First-principles data

HSE06 hybrid DFT predicts that Ag<sub>2</sub>Sc<sub>2</sub>SSe<sub>3</sub> (space group C2, #5) has a mean distance from Sc to its 4 nearest neighbours of 2.540 Å.